First-principles data

- KCsTe (R-3m): HISS theoretical minimum direct band gap 3.080 eV
- BaHBrCl (Pm), at 2 GPa: HISS+SOC theoretical minimum direct band gap 6.905 eV
- Ba4N2HI (R-3m): HSE06 theoretical minimum direct band gap 2.070 eV
- Bi2Te3 (R-3c): HSE06 (remark: doubtful) theoretical minimum direct band gap 1.145 eV; vs lab value: Bi2Te3 (R-3m): smallest direct gap 0.18 eV
- cadmium silicon phosphide chalcopyrite, (100) in-plane biaxial strain of +1%: r²SCAN theoretical minimum direct band gap 1.675 eV; vs lab value: unstrained CdSiP2 (I-42d): smallest direct gap 2.71 eV (300 K, reflectance spectra)
- SnTiSc2O7 (Cm): LDA theoretical minimum direct band gap 4.159 eV
- Bi2Ca2O7 (C2/m), in the unit cell of Ca2V2O7: M05 theoretical minimum direct band gap 3.343 eV
- InTaO4 (indium tantalate) (C2/m): r²SCAN theoretical minimum direct band gap 4.672 eV
- Al2Se5 (I4/m), (001) in-plane biaxial strain of +0.5%: HSE06 theoretical minimum direct band gap 2.543 eV
- Ge2BiSbSe5 (R3m): rVV10 (remark: doubtful: the gap is so narrow that the bands may be crossed or inverted) theoretical minimum direct band gap 0.261 eV
- Au2CaSnS3Te (Cm): PBEsol theoretical minimum direct band gap 0.705 eV
- B5N2P2As (I-4m2), at 7.5 GPa: BLYP theoretical minimum direct band gap 0.598 eV
- zinc-blende magnesium selenide, (111) biaxial strain, ε_∥ = +2.4%, ε_⊥ = 0: GLLB-SC theoretical minimum direct band gap 4.658 eV; vs lab value: unstrained MgSe (zinc blende, F-43m): band gap 4.05 eV (300 K)
- Ga2AlAs3 (P3m1), at 2 GPa: LDA (VWN) theoretical minimum direct band gap 0.736 eV
- ZnOsNa2C6N6 (Fm-3m): DD-r2SCANH theoretical minimum direct band gap 5.714 eV, optical transition energy (median) 10.38 eV
- Ca4Po3Te (Pm-3m), (001) in-plane biaxial strain of +3.6%: r²SCAN theoretical minimum direct band gap 1.953 eV
- NbSn2ScO6 (Amm2): evGW0@r2SCAN theoretical minimum direct band gap 4.069 eV
- InScS2 (R-3m): r2SCAN0 theoretical minimum direct band gap 2.996 eV
- SrBa2S3 (Immm): HSE06 theoretical minimum direct band gap 3.306 eV, hole conductivity effective mass (directional harmonic mean) 0.557 m_e
- GaNaCs2Br6 (Fm-3m): DD-r2SCANH theoretical minimum direct band gap 4.116 eV
- B2NAs (P-4m2), uniaxial [001] strain of -1.6%: r²SCAN (remark: doubtful: the gap is so narrow that the bands may be crossed or inverted) theoretical minimum direct band gap 0.130 eV
- Sn3Ge2Si (I-4m2): HSE06 theoretical minimum direct band gap 0.344 eV, hole conductivity effective mass (directional harmonic mean) 0.043 m_e
- BiCa2K2As (P4mm), (001) in-plane biaxial strain of -0.75%: HSE06 theoretical minimum direct band gap 1.683 eV
- CaWSe4 (I41/a): r²SCAN theoretical minimum direct band gap 0.740 eV